DFT results

## NbW<sub>2</sub>Mo<sub>9</sub> (Immm), -0.75% isotropic strain within the (010) plane
HSE06 results
electronic DOS in a window of about ±0.4 eV centered on the Fermi energy: 0.427 states/eV per atom
energy difference ΔE with respect to the unstrained lattice: 2.843 meV atom⁻¹
average in-plane normal stress (+ tensile, − compressive): -3.995 GPa

## ordered In<sub>2.5</sub>Ga<sub>0.5</sub>S<sub>4</sub> (I-4), external pressure of 6 GPa
HSE06 results
electronic DOS in a window of about ±0.4 eV centered on the Fermi energy: 0.109 states/eV per atom

## Mg<sub>3</sub>Zn<sub>2</sub>Sn (P4/mmm)
WC results
remark: doubtful
electronic DOS in a window of about ±0.4 eV centered on the Fermi energy: 0.345 states/eV per atom

## LaCu<sub>2</sub>Hg<sub>2</sub> (Fmmm)
optB88-vdW results
electronic DOS in a window of about ±0.4 eV centered on the Fermi energy: 0.598 states/eV per atom

## WGe<sub>3</sub>O<sub>8</sub> (Immm)
LDA results
electronic DOS in a window of about ±0.4 eV centered on the Fermi energy: 0.196 states/eV per atom

## NbV<sub>4</sub>Ge (Cmmm)
OFR2 results
electronic DOS in a window of about ±0.4 eV centered on the Fermi energy: 1.001 states/eV per atom

## Ti2Mo2S5Se3 (P3m1), +1.12% shear strain between [11-20] and [1-100]
rVV10 results
electronic DOS in a window of about ±0.4 eV centered on the Fermi energy: 0.308 states/eV per atom
energy difference ΔE with respect to the unstrained lattice: 0.394 meV atom⁻¹
shear stress: 0.572 GPa

## Hf6Te3Se (Amm2)
HSE06+D3(BJ) results
electronic DOS in a window of about ±0.4 eV centered on the Fermi energy: 0.328 states/eV per atom
alloy formation enthalpy from the I4/mmm parent compounds Hf<sub>3</sub>Te<sub>2</sub> and Hf<sub>3</sub>Se<sub>2</sub>: 12.83 meV atom⁻¹